Simulation summary

rev-vdW-DF2 gives CH2C(C)O adsorbed on Rh(211) a shortest bond from adsorbate C to surface Rh of 1.99 Å, a shortest bond from adsorbate O to surface Rh of 2.03 Å, a longest C-C bond length within the adsorbate of 1.48 Å, a longest C-H bond length within the adsorbate of 1.10 Å and a C-O bond length within the adsorbate of 1.32 Å.